DFT results

## isolated slab with 8 metal-atom layers built from bulk ferroelectric Pca21 HfO2 in the (110) orientation, c as the polar axis, uptake of 3 HCl per surface in a 36 Å² cell
r2SCAN+rVV10 results
remark: not checked against measurements; some molecules are loosely bound and turn easily; sensitive to the arrangement of H
average bond length in cation layer 7 from the surface with the higher vacuum level: 2.141 angstrom
average bond length in cation layer 8 from the surface with the higher vacuum level: 2.208 angstrom

## isolated slab with 8 metal-atom layers built from bulk ferroelectric Pca21 ZrO2 in the (111) orientation, polar axis [001], no adsorbates
r2SCAN+rVV10 results
remark: not checked against measurements
bond length averaged over cation layer 7 counting inward from the face toward which the polarization points: 2.140 angstrom
bond length averaged over cation layer 8 counting inward from the face toward which the polarization points: 2.123 angstrom

## unsupported 8-cation-layer Hf0.5Zr0.5O2 (011) slab cleaved from the monoclinic P21/c phase, clean slab, biaxial strain ε = -1.5%, Hf planes alternating with Zr planes
r2SCAN+rVV10 results
remark: not checked against measurements
average bond length in cation layer 7 from the surface with the higher vacuum level: 2.112 angstrom
average bond length in cation layer 8 from the surface with the higher vacuum level: 2.066 angstrom